Computed values

| formula | symmetry | method | result |
|---|---|---|---|
| K2SrCd2S4 | C2/m | r2SCAN+rVV10 | me* (DOS) 0.31 m₀; effective conduction band density of states (300 K) 4.3e+18 per cm³; spacing of the two lowest CBs 1.19 eV; hole effective mass 1.2 m₀; hole density-of-states effective mass 3.8 m₀; effective valence band density of states (300 K) 1.9e+20 per cm³ |
| Ba2MnSnO6 | Fm-3m | r2SCAN+U | me* (DOS) 0.44 m₀; effective conduction band density of states (300 K) 7.3e+18 per cm³; ΔE to next CB (same spin) 0.74 eV; hole effective mass 1.9 m₀; hole density-of-states effective mass 4.1 m₀; effective valence band density of states (300 K) 2.1e+20 per cm³ |
| C16H18O2 | C2/c | r2SCAN+rVV10 | me* (DOS) 3.0 m₀; effective conduction band density of states (300 K) 1.3e+20 per cm³; spacing of the two lowest CBs 0.03 eV; hole effective mass 12 m₀; hole density-of-states effective mass 10 m₀; effective valence band density of states (300 K) 8.3e+20 per cm³ |
| Li3Fe2(AsO4)3 | P21/c | r2SCAN+U | me* (DOS) 12 m₀; effective conduction band density of states (300 K) 1.1e+21 per cm³; ΔE to next CB (same spin) 0.00 eV; energy separation to the opposite-spin conduction band minimum 0.10 eV; hole effective mass 8.5 m₀; hole density-of-states effective mass 8.4 m₀ |
| Fr2SrTa2O7 | I4/mmm | r2SCAN meta-GGA | me* (DOS) 1.0 m₀; effective conduction band density of states (300 K) 2.7e+19 per cm³; spacing of the two lowest CBs 0.11 eV; hole effective mass 3.1 m₀; hole density-of-states effective mass 5.5 m₀; effective valence band density of states (300 K) 3.2e+20 per cm³ |
| C12H24N2O2 | P21/c | r2SCAN+rVV10 | me* (DOS) 2.2 m₀; effective conduction band density of states (300 K) 8.3e+19 per cm³; spacing of the two lowest CBs 0.46 eV; hole effective mass 13 m₀; hole density-of-states effective mass 16 m₀; effective valence band density of states (300 K) 1.5e+21 per cm³ |
| AgTeS | P1 | r2SCAN+rVV10 | me* (DOS) 0.55 m₀; effective conduction band density of states (300 K) 1e+19 per cm³; spacing of the two lowest CBs 0.75 eV; hole effective mass 0.47 m₀; hole density-of-states effective mass 0.84 m₀; effective valence band density of states (300 K) 1.9e+19 per cm³ |
| Rb6OSe2 | P-3m1 | r2SCAN+rVV10 | me* (DOS) 0.33 m₀; effective conduction band density of states (300 K) 4.7e+18 per cm³; spacing of the two lowest CBs 1.91 eV; hole effective mass 24 m₀; hole density-of-states effective mass 25 m₀; effective valence band density of states (300 K) 3.1e+21 per cm³ |
| Rb3Ca2PaSe6 | C2/m | r2SCAN+rVV10 | me* (DOS) 24 m₀; effective conduction band density of states (300 K) 2.9e+21 per cm³; spacing of the two lowest CBs 0.16 eV; hole effective mass 3.8 m₀; hole density-of-states effective mass 7.1 m₀; effective valence band density of states (300 K) 4.7e+20 per cm³ |
| Ag3CoF6 | Immm | r2SCAN+U | me* (DOS) 0.54 m₀; effective conduction band density of states (300 K) 9.9e+18 per cm³; spacing of the two lowest CBs 1.70 eV; hole effective mass 1.9 m₀; hole density-of-states effective mass 6.4 m₀; effective valence band density of states (300 K) 4e+20 per cm³ |
| KHPO3F | P21 | r2SCAN meta-GGA | me* (DOS) 0.55 m₀; effective conduction band density of states (300 K) 1e+19 per cm³; spacing of the two lowest CBs 0.63 eV; hole density-of-states effective mass 26 m₀; effective valence band density of states (300 K) 3.3e+21 per cm³; valence-band separation Ev1 − Ev2 0.00 eV |
| CaLa2F8 | C2/m | r2SCAN meta-GGA | me* (DOS) 46 m₀; effective conduction band density of states (300 K) 7.9e+21 per cm³; spacing of the two lowest CBs 0.00 eV; hole effective mass 5.2 m₀; hole density-of-states effective mass 5.3 m₀; effective valence band density of states (300 K) 3.1e+20 per cm³ |
| K2CaYbP2 | P-4m2 | r2SCAN+rVV10 | me* (DOS) 0.99 m₀; effective conduction band density of states (300 K) 2.5e+19 per cm³; spacing of the two lowest CBs 0.00 eV; valence-band separation Ev1 − Ev2 0.00 eV |
| RbIn4Br5 | I4/m | r2SCAN+rVV10 | me* (DOS) 1.1 m₀; effective conduction band density of states (300 K) 3e+19 per cm³; spacing of the two lowest CBs 0.42 eV; hole effective mass 0.52 m₀; hole density-of-states effective mass 1.4 m₀; effective valence band density of states (300 K) 4.1e+19 per cm³ |
| Tl2Ag2ZrS4 | C2/m | r2SCAN meta-GGA | me* (DOS) 1.2 m₀; effective conduction band density of states (300 K) 3.2e+19 per cm³; spacing of the two lowest CBs 0.53 eV; hole effective mass 0.85 m₀; hole density-of-states effective mass 1.6 m₀; effective valence band density of states (300 K) 5e+19 per cm³ |
| PuBr3·6H2O | P2/c | r2SCAN+rVV10 | me* (DOS) 17 m₀; effective conduction band density of states (300 K) 1.7e+21 per cm³; ΔE to next CB (same spin) 0.00 eV; energy separation to the opposite-spin conduction band minimum 1.64 eV; hole density-of-states effective mass 21 m₀; effective valence band density of states (300 K) 2.4e+21 per cm³ |